Simulation summary

Q: What does DFT (r2SCAN) give for LiLu(CO3)2 (space group R-3)?
A: The minimum carbon–oxygen bond distance d_min is 1.29 angstrom, the minimum lithium–oxygen bond distance d_min is 2.17 angstrom and the minimum lutetium–oxygen bond distance d_min is 2.23 angstrom.

Q: What does r2SCAN+rVV10 give for RuBr4F6 (space group P2_1/c)?
A: The magnetic moment is 0.00 μB per atom.

Task: estimate the DFT (r2SCAN) result for Mg5Cu6Al (space group Immm).
Answer: atomic volume 14.8 Å^3/atom

Q: What does DFT (r2SCAN) give for CaPtGe (space group Imm2)?
A: The unscreened free-electron (Drude) plasma energy is 4.29 eV, the minimum Drude plasma frequency over polarization directions is 2.12 eV, the lowest plasmon energy is 12.95 eV, the quasi-static Q_LSPR (−ε1/ε2) at 633 nm is 0.23, the fraction of incident sunlight absorbed by an opaque specimen is 43 % and the visible light transmission (VLT) through a 10 nm film is 29 %.